Calculated properties

With MACE-MPA-0 (machine-learned potential), we obtain for BaAg2MoS4 (space group #23) (remark: not the ground state; doubtful: it relaxed to a cell whose proportions differ from the given one's by over 8%) a cell volume per atom of 24.8 Å³ per atom. Calculations on HfMoC2 (space group #160) with r2SCAN meta-GGA yield a crystal density of 10.86 g/cm³, an average distance from each atom to its closest neighbor of 2.211 angstrom, a lattice parameter a of 3.115 angstrom, a unit-cell parameter c of 16.29 angstrom and an average distance from the Hf site to its 6 nearest neighbors of 2.295 angstrom.